First-principles data

FeRh4 in I4/mmm, no. 139
functional: HSE06
remark: not the ground state
calculated band gap: 0.00 eV

lime (CaO), hydrogen-for-oxygen substitution, 1 of 27 replaced
functional: MACE-MPA-0 (machine-learned potential)
substitution energy: 4.62 eV

Fe2Co in P-3m1
functional: MS0
density of states within about 0.4 eV of the Fermi level: 0.514 states/eV per atom
spin polarisation near the Fermi level: -21.23 %
largest spin moment on one atom: 2.571 μB

LiP (lithium monophosphide) in P21/c, no. 14
functional: HSE06
remark: doubtful: it includes the strain energy of another functional's geometry
formation energy: -0.59 eV/atom

ferroelectric LiNbO3 in R3c, neutral F interstitial, 40-atom cell
functional: evGW@r2SCAN
remark: doubtful
calculated widest gap near the Fermi level: 3.392 eV
experimental value: undoped LiNbO3 (trigonal, R3c): band gap = 4.2 eV (single crystal)

Hf2CoNi6, (001)-oriented film, film thickness ~12 Å, plane indexed on the ordered lattice
functional: TM
density of states within about 0.2 eV of the Fermi level: 1.010 states/eV per atom
spin polarisation near the Fermi level: -25.96 %
largest spin moment on one atom: 0.916 μB

BaCa2Ti2H14 in I4/mmm, neutral H vacancy (4-fold site), 38-atom cell
functional: PBEsol+DMFT
largest lasting moment of a d shell in the paramagnet: 0.460 μB
largest instantaneous moment of a d shell: 1.593 μB

Ba4ZrTaRu2O12 in R-3m, no. 166
functional: r2SCAN
remark: doubtful: the cell and its end members may not have kept one structure
energy of mixing from Ba4ZrRu3O12 and Ba4ZrTa3O12 in the R-3m structure: -46.03 meV/atom

La6Ge3I5 in P-1, Se substituting for I (site 2 of 3), 1 in 10
functional: r2SCAN
substitution energy: 0.00 eV

La2Pd2Zn in C2/m, no. 12
functional: HSE12
volume: 23.2 Å³/atom

PdZnIn4 in P4/mmm, no. 123, thallium-for-indium substitution, 1 of 16 replaced
functional: optB88-vdW
remark: doubtful: it includes the strain energy of another functional's geometry
substitution energy: 0.39 eV

Hf5Zn in P4/mmm
functional: HSE06
calculated band gap: 0.00 eV

Sc3RhPt3 in R-3, Fe substituting for Rh (14-fold site), 1 in 4
functional: r2SCAN
lattice constant a: 12.17 Å
lattice constant c: 5.601 Å
mean distance from the doped site to its 14 nearest neighbours: 2.929 Å
change in volume per atom: -0.294 %

BaAg2Te2 in Pnma, no. 62
functional: LDA
remark: doubtful: it includes the strain energy of another functional's geometry
formation energy: -0.77 eV/atom

Mg8YZn4 in I4/mmm, no. 139, cadmium-for-magnesium substitution (14-fold site), 1 of 32 replaced
functional: LDA
remark: doubtful: it includes the strain energy of another functional's geometry
substitution energy: -0.18 eV

Cu2SbPS6 in Cm, no. 8
functional: PBEsol
remark: doubtful: the cell and its end members may not have kept one structure
energy of mixing from CuPS3 and CuSbS3 in the C2/m structure: 3.688 meV/atom

MnFePdNi in P3m1, (11-20) surface, 3.8 Å film
functional: PBEsol
net magnetic moment: 1.85 μB/atom

ZrRh5Al4(101) surface in P4/mmm, no. 123, slab thickness = 8.7 Å
functional: r2SCAN+SOC
density of states within about 0.2 eV of the Fermi level: 0.410 states/eV per atom

BiAlTe3 in P21/m, (010) surface, 12.4 Å film
functional: HLE17
ionization energy: 6.31 eV

Ba2SrTaO6 in P21/c, no. 14
functional: r2SCAN
lattice constant a: 6.164 Å
lattice constant b: 6.140 Å
lattice constant c: 10.57 Å

YRhAu2(100) surface in I4/mmm, no. 139, slab thickness = 8.0 Å
functional: r2SCAN
surface energy: 1.61 J/m2

Rb2NaLiCu2As2 in Pm, no. 6
functional: LDA
hole mass (harmonic mean over directions): 0.379 m_e

Zn3CdGe4N8 in P1, no. 1
functional: HSE06
energy of mixing from ZnGeN2 and CdGeN2 in the Pna21 structure: 16.13 meV/atom

B-type Sc2O3 in C2/m, Ti substituting for Sc (site 2 of 3), 1 in 18
functional: r2SCAN
substitution energy: 2.08 eV

SrB2C2 in I4/mcm, no. 140
functional: HSE06
calculated widest gap near the Fermi level: 0.856 eV
calculated gap between filled and empty levels: 0.856 eV

Ge11Si in C2, no. 5, phosphorus-for-germanium substitution (site 4 of 8), 1 of 33 replaced
functional: GFN1-xTB (tight binding)
calculated gap between filled and empty levels: 0.000 eV

V4W5 in I4/mmm, no. 139
functional: LDA
remark: doubtful: it includes the strain energy of another functional's geometry
formation energy: -0.07 eV/atom

Mg3TiNi4 in P4/mmm, no. 123, copper-for-nickel substitution (9-fold site), 1 of 16 replaced
functional: HSE06
remark: doubtful: it includes the strain energy of another functional's geometry
substitution energy: 0.60 eV

Ag2PdSnF8(110) surface in P-1, no. 2, slab thickness = 3.7 Å
functional: PBEsol
ionization energy: 6.39 eV

Mg2Cd3AgCu2 in C222, no. 21
functional: HSE06
remark: doubtful: the cell and its end members may not have kept one structure
energy of mixing from MgAg2Cu and MgCd2Cu in the I4/mmm structure: -14.06 meV/atom

GaAlPSb(010) surface in Cm, no. 8, slab thickness = 4.1 Å
functional: HSE06
calculated smallest direct gap: 2.290 eV

PtPd6Ag in P4/mmm, no. 123, iron-for-platinum substitution, 1 of 4 replaced
functional: r2SCAN
density of states within about 0.4 eV of the Fermi level: 1.066 states/eV per atom
spin polarisation near the Fermi level: -27.06 %
net spin moment of the cell: 12.07 μB
largest spin moment on one atom: 3.647 μB